DFT results

When NiPt2Cu2 (C2/m) is calculated with r2SCAN, the Ni-site μ_spin magnitude (incl. SOC) is 0.82 μ_B, the Pt-site μ_spin magnitude (incl. SOC) is 0.18 μ_B and the total spin magnetization with SOC is 1.11 μB per formula unit.
When Fe2IrO6 (P42/mnm) is calculated with r2SCAN, the mean Fe spin moment together with the spin it induces in its surroundings is 3.15 μ_B.
We ran r2SCAN on YGe2TaO8 (I-4m2) and found that its average volume per atom is 12 A^3/atom.
We ran r2SCAN on Ca3PtAl3Si2 (P-62m) and found that its magnitude of the Al quadrupole coupling constant is 6.44 MHz, its highest Al NQR frequency is 1.85 MHz, its electric field gradient (EFG) Vzz at silicon nuclei is -5.03 ×10²¹ V/m² and its electric field gradient asymmetry η at the silicon nucleus is 0.00.
When the Mössbauer hyperfine parameters of 119Sn in magnesium orthostannate (Mg2SnO4) (Pbam) is calculated with r2SCAN, the Sn isomer shift relative to CaSnO3 or SnO2 is 0.15 mm/s, the Sn quadrupole splitting is -0.49 mm/s, the electric field gradient (EFG) Vzz at tin nuclei is 5.46 ×10²¹ V/m² and the electric field gradient asymmetry η at the tin nucleus is 0.69.
When La2ScCrSe6 (P21/c) is calculated with r2SCAN, the Cr local moment is 2.88 μ_B.
When La3Ga4Si6 (P-3m1) is calculated with r2SCAN, the product of resistivity and electron mean free path along the least favourable axis is 80.7 ×10⁻¹⁶ Ω m².
When CoRhCuGe (F-43m) is calculated with r2SCAN, the per-atom electron population of the occupied Co(3d) states is 7.9, the cobalt 3d band centre (filled states only, Fermi level at zero) is -2.33 eV, the per-atom electron population of the occupied Rh(4d) states is 8.5, the rhodium 4d band centre (filled states only, Fermi level at zero) is -3.14 eV, the per-atom electron population of the occupied Cu(3d) states is 9.7 and the copper 3d band centre (filled states only, Fermi level at zero) is -3.08 eV.